First-principles data

compound	space group	method	volume [Å³ per atom]
hafnium titanium molybdenum germanide HfTi$_{3}$Mo$_{2}$Ge$_{4}$	Amm2	DFT (PBEsol)	16